Simulation summary

## BiSbI6 [R3]
PBE+D3(BJ) results
lowest optical phonon frequency at Γ (imaginary shown as negative): 35.23 1/cm

## Ge3Si3N8 [R3], C substituting for N (next to 2 Ge and 1 Si), 1 in 16
PBE results
total spin moment per cell: 1 μB
maximum atom-resolved spin moment: 0.819 μB

## Sn<sub>2</sub>S<sub>3</sub>Se [Imm2, no. 44]
HSE06 results
calculated largest energy gap near the Fermi level: 1.450 eV
calculated HOMO-LUMO energy gap ΔE<sub>HL</sub>: 1.450 eV

## AlRe3 [Fm-3m]
MS2 results
formation energy per atom: 0.02 eV/atom

## HfZr<sub>3</sub>O<sub>8</sub> [I-42m, no. 121], neutral Zr vacancy (V<sub>Zr</sub>) (site 1 of 2), 24-atom cell, μ<sub>i</sub> = μ<sub>i</sub>(pure element)
WC results
remark: doubtful: it includes the strain energy of another functional's geometry
formation enthalpy: 16.65 eV

## cobalt, (110) slab, around 9 angstroms thick, outermost cobalt swapped out for nickel
PBEsol results
average nearest-neighbour interatomic distance: 2.386 angstrom
thickness t measured between outermost atomic centres: 7.184 angstrom
distance from a substituent to the closest unsubstituted atom of the slab: 2.361 angstrom

## MoReS<sub>4</sub> [Pm, no. 6], 2D slab, 3-layer slab
LDA results
electronic density of states near the Fermi level (within about 0.2 eV): 0.469 states/eV per atom

## Ru<sub>3</sub>Co<sub>4</sub> [C2/m, no. 12]
PET-OMat-S (machine-learned potential) results
G<sub>H</sub>: 129.6 GPa
Young's modulus E in the Hill approximation: 312.5 GPa
ν<sub>H</sub>: 0.206
longitudinal sound speed in the polycrystalline material: 5.732 km s⁻¹
transverse elastic wave velocity in the polycrystal: 3.489 km s⁻¹
Θ<sub>D</sub> (elastic): 501.0 K

## WMoTe4 [Pmma], sheet, 3 layers
r2SCAN results
electron affinity: 3.85 eV

## InGaSe<sub>2</sub> [P-3m1, no. 164]
LDA results
remark: doubtful: the gap is so narrow that the bands may be inverted
direction-averaged hole mass m<sub>h</sub> (harmonic mean): 0.075 m₀

## α′-Ag3In [Pm-3m], Cu substituting for Ag, 1 in 24
PET-OMat-S (machine-learned potential) results
substitutional energy: 0.33 eV

## MgZnSe<sub>2</sub>(11-20) surface [P3m1, no. 156], 8.3 Å thick
r²SCAN+D4 results
electron affinity: 3.32 eV